Simulation summary

strontium hexafluorogermanate [R-3, rhombohedral] by r2SCAN meta-GGA -> pressure derivative of the band gap 61.8 meV/GPa, computed dE_g/d ln V -0.63 eV, computed volume deformation potential of the minimum direct band gap -0.91 eV, bulk modulus of elasticity 10.2 GPa